Q: What does HSE06 give for Cu_{Ta} in double perovskite strontium aluminum tantalate (Fm-3m) (14.3% Cu)?
A: The theoretical widest band gap in the vicinity of the Fermi level is 3.809 eV and the theoretical E_gap (HOMO-LUMO) is 1.514 eV.

Task: estimate the HSE06 result for Sb_{Te} in Zn4Se3Te (Amm2) (1 in 4).
Answer: theoretical widest band gap in the vicinity of the Fermi level 0.833 eV and theoretical E_gap (HOMO-LUMO) 0.000 eV

Task: estimate the r2SCAN+rVV10 result for WMo3P6SbAs (Cm).
Answer: near-Fermi-level density of states (DOS, window half-width ≈ 0.4 eV) 0.194 states/eV per atom

Task: estimate the HSE06 result for the (100) surface plane of TaCo4Ga3 (I4/mmm) (10.2 Å film) (remark: doubtful: it includes the strain energy of another functional's geometry).
Answer: γ_surf 1.62 J/m2